DFT results

r²SCAN + SOC run on hexagonal GeSb4Te7 (P-3m1) (remark: The undoped crystal's own electrons and holes change the coefficient by 10 μV/K or more up to 10¹⁸ per cm³ at 300 K, up to 10¹⁹ at 600 K and up to 10²⁰ at 900 K, and the second set's often at heavier doping and lower temperature too. Those values hang on the gap, and on giving electrons and holes the same relaxation time. r2SCAN usually makes a gap too narrow. HSE06 gives these bands a gap of 0.10 eV) finished: intrinsic carrier density at 300 K = 7.3e+17 cm^-3, intrinsic carrier density at 600 K = 6.1e+18 cm^-3, intrinsic carrier density at 900 K = 2.3e+19 cm^-3
r²SCAN + SOC run on CaIr2B2 (Fddd) (remark: The undoped crystal's own electrons and holes change the coefficient by 10 μV/K or more up to 10²¹ per cm³ at 300 K, up to 10²¹ at 600 K and up to 10²¹ at 900 K, and the second set's often at heavier doping and lower temperature too. Those values hang on the overlap, and on giving electrons and holes the same relaxation time. r2SCAN can close a real gap. HSE06 gives these bands no gap) finished: intrinsic carrier density at 300 K = 9.7e+20 cm^-3, intrinsic carrier density at 600 K = 1e+21 cm^-3, intrinsic carrier density at 900 K = 1.1e+21 cm^-3
HSE06 + SOC run on hexagonal AgCaP (No. 189) finished: intrinsic carrier density at 300 K = 3.2e+16 cm^-3, intrinsic carrier density at 600 K = 5.7e+17 cm^-3, intrinsic carrier density at 900 K = 2.1e+18 cm^-3
r²SCAN + SOC run on MgHgS2 (R3m) (remark: The undoped crystal's own electrons and holes change the coefficient by 10 μV/K or more up to 10¹⁸ per cm³ at 900 K, and the second set's often at heavier doping and lower temperature too. Those values hang on the gap, and on giving electrons and holes the same relaxation time. r2SCAN usually makes a gap too narrow. HSE06 gives these bands a gap of 1.68 eV) finished: intrinsic carrier density at 600 K = 7e+14 cm^-3, intrinsic carrier density at 900 K = 4.8e+16 cm^-3